* (0001) surface of β-Si3N4 bearing 6.0 NH2 and 6.0 NH per square nanometer, band of the skeletal bend at Mo bonded to four N (mixed with the skeletal bend at N bonded to two C and Mo; 2 modes per cell) at the reacting site after the step N-H* + Mo(NtBu)2(NMe2)2 → N-Mo(NtBu)2(NMe2)* + HNMe2, slab model with a cell area of 1.5 nm²: r2SCAN+rVV10 (remark: not checked against measurements; the product may have lower forms; less sure, as it couples to atoms that were held) absolute IR intensity A per cell (E-field perpendicular to the surface) 1.9 km/mol
* amorphous In-Ga-Zn oxide (In:Ga:Zn = 3:2:1), Ga atom (with a share of the trapped electrons; neighbours O at 1.87, 1.93, 1.98 and 2.24 Å; nearest metal In at 2.58 Å; 1.64 Å from the defect) at an O vacancy (charge 0; the missing O was bonded to 1 In, 2 Ga and 1 Zn; nearest metals In at 1.6 Å, Ga at 1.6 Å, Ga at 2.7 Å, Zn at 3.1 Å and Ga at 3.2 Å): r2SCAN ΔSCF (remark: not checked against measurements; a learned potential made the glass; the structure isn't a minimum in HSE06) gallium 2p core-level binding energy minus its mean value in the film without defects -0.66 eV
* regular O atom near the interface of SiO2 on Si0.5Ge0.5(001) strained to Si, 0.5 Å into the amorphous SiO2 from interface 1, total charge +1, reaction: H in a bond of the channel → H on the interface's O: HISS + transition-state theory with a kT/h prefactor (remark: one path at one site in one model; the reactants have a lower arrangement; not checked against measurements) log10 kf (kf in s⁻¹, ZPE-corrected) at 125 °C -6.5, log10 kf (kf in s⁻¹, ZPE-corrected) at 400 °C 1.6
* bare ZrO2(001) (monoclinic, rearranged, 5.6 HCl adsorbed per nm²), in-plane supercell area: 1.07 nm2: r2SCAN+rVV10 (remark: a rebuilt layer, which a real surface needn't reach) number of severed backbonds in the slab cell 2
* aqueous Si(OH)3-Ge(SiH3)3 + HF reaction (Si–Ge cleavage, SiGe cluster model), extra explicit waters: 3, etchant: 1 M, mechanism: associative: ωB97M-V/C-PCM//B3LYP-D4 (remark: this method missed its lab check) Gibbs free energy of the reactant complex relative to the separated reactants at 25 °C 25.7 kJ/mol, first transition-state free energy referenced to the reactants at infinite separation (silicon–fluorine bond formation, 25 °C) 65.5 kJ/mol, G(first intermediate, adduct) − G(separated reactants) at 25 °C 43.1 kJ/mol, Gibbs free energy of TS2 (Si–Ge bond cleavage) relative to the separated reactants at 25 °C 53.4 kJ/mol, relative Gibbs energy ΔG of INT2 (bond cleaved, incoming group bound to the central atom, 25 °C, separated reactants as zero) 29.7 kJ/mol, Gibbs free energy change at 25 °C from the isolated reactants to the third transition state (transfer of hydrogen) 26.2 kJ/mol
* bare (110) facet of In0.5Ga0.5As, etch step *InCl2 + Cl2(g) → *InCl2-Cl + Cl (on 1 As and 1 In), where Cl is shared with In (Cl2 splitting its Cl-Cl bond; once the site has reacted with 2 Cl2), in-plane supercell area: 1.46 nm2: r2SCAN+rVV10 (remark: the alloy is an ordered stand-in; the saddle may be that of another motion) zero-point correction to the activation barrier (from an intermediate) -0.01 eV, zero-point energy correction to the transition-state energy, relative to the separated reactants 0.02 eV
* the reaction MoO2Br2* → MoO2Br* + Br* on Mo(321) precovered with 16.2 B per nm², 1.11 nm² cell: r2SCAN+rVV10//rev-vdW-DF2 (remark: the same calculation in rev-vdW-DF2 missed its lab check on clean surfaces' barriers; the search may have missed a lower arrangement of the layer) energy of the activated complex relative to the reactant in the gas phase -3.30 eV
* gaseous Rh(CO)2(NO), name: dicarbonyl(nitrosyl)rhodium: binary-encounter-Bethe (BEB) theory on Hartree-Fock orbitals with an ωB97M-V threshold (remark: not checked against measurements) Maxwellian-averaged ionization rate coefficient at an electron temperature of 2 eV 4e-16 m³/s
* tungsten (110) (clean starting surface, added oxygen coverage 10.6 nm⁻²), recoil ejection of W from the surface, W pushed directly away from the surface along its normal, 10 W-W and 3 W-O bonds holding it, 1.16 Å beneath the uppermost atom, 0.85 nm² cell at 0 K: DFT (r2SCAN) pre-kick average length of its W-W surface bonds 2.92 Å, mean tungsten-oxygen bond length to the surface before the kick 2.05 Å, pre-kick Bader charge of the kicked W 0.91 e, average QTAIM charge of the O atoms directly bonded to it before the impulse -1.01 e, average QTAIM charge of the W atoms directly bonded to it before the impulse 0.40 e
* Mg/W-substituted SrZrO3 in the perovskite structure (1 Zr-site Mg and 1 Zr-site W per 8 f.u.), most stable ordering found, relaxed to zero stress, space group P-1, pc axes ordered a ≤ b ≤ c, single domain at 0 K, clamped lattice: r2SCAN+rVV10 with PBEsol's Born charges and ε∞ (remark: not checked against measurements) effective k value along b over ±1 MV/cm 44.2, induced polarisation along the b axis at 1 MV/cm 3.82 μC/cm², dielectric energy density at an applied field of 1 MV/cm in the b direction 1.88 J/cm³
* Ga-site vacancy close to the HfO2/GaN(0001) interface, 4.2-Å depth in GaN relative to interface 2, (000-1) (N-polar) GaN face adjoining HfO2, bonded to 4 N atoms: hybrid DFT (HSE06) (remark: one site in one model; the defect moves or rebonds away from this site; includes a wider rearrangement of the stack; not converged with the cell's size; this method missed its lab check) defect effective U parameter centered on charge state +3 1.14 eV
* shorted capacitor of wurtzite Al0.67Sc0.33N (0001) on Pt(111) and under Ti(0001), 8 cation planes thick, ordered alloy with zigzag chains of the rarer cation, fcc Pt and hcp Ti strained to fit the film, single domain, polarized toward the top interface: r2SCAN+rVV10 (remark: not checked against measurements) average out-of-plane polar off-centering of cations relative to anions in the bulk 0.50 Å
* LiF(100), ligand transfer F* + Hacac → acac* + HF, which hands acac to a top Li atom (originally bonded to 5 F), 1.18 nm² cell: ωB97M-V//r2SCAN+rVV10 (remark: r2SCAN+rVV10 missed its lab check on barriers; a higher saddle may lie on the way; a lower path may exist; other bonds change too; the barrier may be largely the molecule's release from another site; the saddle may be that of another motion) reverse activation energy from the adsorbed products 0.19 eV
* zinc-blende GaP (F-43m), Be on Ga's site, in its lowest form at each charge: DFT (r2SCAN) (remark: not checked against measurements) relaxation volume (charge state -1, electron reservoir at the VBM) -11.3 Å3, relaxation volume ΔV_rel of the -1 charge state, Fermi energy at the conduction band edge -8.2 Å3, strain derivative of the defect formation energy, dE_f/dε, for biaxial tension in the (001) plane, q = -1, EF at the VBM 71 meV/%, dE^f/dε under [110] uniaxial tension, charge state -1, EF = EV 35 meV/%
* gas-phase protolysis Ru(CH2CHCH2)2(cod) + HCl → Ru(CH2CHCH2)(cod)Cl + CH3CHCH2, cod: 1,5-cyclooctadiene: r2SCAN-D4//ωB97X-D3(BJ) (remark: the same calculation in ωB97M-V missed its lab check on transition metals' reaction enthalpies) reaction enthalpy ΔHr (298 K) -16.6 kJ/mol
* protolytic ligand substitution of In(CH3)3(g) with (CH3)3CNH2(g) that produces In((CH3)3CNH)(CH3)2(g) and releases CH4(g): r2SCAN-D4//ωB97X-D3(BJ) reaction enthalpy ΔHr (298 K) -50.8 kJ/mol